Simulation summary

Q: What does DFT-HSE06 give for TaIrCuNi3 (space group R3m)?
A: The ΔEf is -0.17 eV/atom.

Q: What does optB88-vdW give for TaWS2Se2 (space group Cm) (remark: doubtful: it includes the strain energy of another functional's geometry)?
A: The ΔEf is -0.90 eV/atom.

Q: What does MACE-MPA-0+D3(BJ) (machine-learned potential) give for SnGe2SiO8 (space group P2/m)?
A: The ΔEf is -2.09 eV/atom.

Q: What does DFT-HSE06 give for NiV2O6 (nickel metavanadate) (space group Amm2)?
A: The ΔEf is -2.15 eV/atom.

Q: What does DFT-r2SCAN give for Fr2GeP2 (space group Ibam)?
A: The ΔEf is -0.46 eV/atom.

Q: What does PET-OMat-S (machine-learned potential) give for ZnSb2 (space group P4_32_12)?
A: The ΔEf is -0.01 eV/atom.

Task: estimate the r²SCAN+rVV10 result for Y2Co2In (space group C2/c).
Answer: ΔEf -0.26 eV/atom

Q: What does PET-OMAD-S (machine-learned potential) give for Sc5GeSe2S3 (space group C2/m)?
A: The ΔEf is -1.73 eV/atom.